Crystal  System  Method  Remark  Reaction energy with each species adsorbed separately [eV]
Ru(PF$_{3}$)$_{5}$* → Ru(PF$_{3}$)$_{4}$* + PF$_{3}$* on Ru(0001) precovered with 7.5 O atoms/nm²  periodic surface cell of 1.59 square nanometres  RPBE//rev-vdW-DF2  this method puts whole depositions too far uphill; an adsorbed state may be short-lived  0.69
dissociation of adsorbed MoO$_{2}$Br into adsorbed MoO$_{2}$ and Br on Mo(321)  -  RPBE//rev-vdW-DF2  this method puts whole depositions too far uphill  -1.03